Calculated properties

With r2SCAN's bands fitted to HSE06's (with spin-orbit coupling), we obtain for TlInS2-III (P63/mmc) a HSE06+SOC band gap of the bands used of 0.74 eV.